Calculated properties

CaIrPb2 [Cmcm], +2% biaxial strain in the (001) plane, other dimensions held by r2SCAN meta-GGA -> density of states within about 0.2 eV of the Fermi level 0.498 states/eV per atom, energy relative to the unstrained cell 8.802 meV/atom, mean in-plane stress, positive in tension 2.755 GPa
Zn2LaSi2 [P4/mmm], on the lattice of Mg2LaSi2 by vdW-DF2 -> density of states within about 0.2 eV of the Fermi level 0.377 states/eV per atom